The initial uptake of HfI4 with no inhibitor on clean Cu(111) vs. amorphous Al2O3 with 7.2 OH/nm² (precursor at 10 Pa) was studied in transition-state theory on optB88-vdW//r2SCAN+rVV10 (no better than guessing on published processes) (remark: r2SCAN+rVV10 missed its lab check on sticking probabilities; first steps on ideal surfaces, not a film's selectivity; one patch of a glass that a learned potential made; the slab has a lower form; this approach missed its lab check on selectivity; uptake on Al2O3 may be too high; uptake on Cu(111) may be too high), where its log10 of the uptake rate on Cu(111) over that on Al2O3 (150 °C) equals 0.0, its log10 of the uptake rate on Cu(111) over that on Al2O3 (250 °C) equals 0.0 and its log10 of the uptake rate on Cu(111) over that on Al2O3 (350 °C) equals -0.8.